The Cl-Al pair (ClC–AlSi) in 4H-SiC (4H polytype, charge +1, spin 1/2, on the hexagonal site of C and the hexagonal site of Si, about Cs symmetry, nucleus: Si with 4 C at 1.89 to 1.91 Å and 1 Si at 2.64 Å, 2.64 Å from the atom with the most spin) was studied in DD-PBE0 on HSE06 geometries (remark: rough, as it's sensitive to the k-mesh; the isotropic part lacks core polarization), where its isotropic hyperfine interaction with the ²⁹Si nucleus equals 0.14 MHz and its anisotropic part b of the silicon-29 hyperfine interaction (where A∥ = a + 2b) equals -1.39 MHz.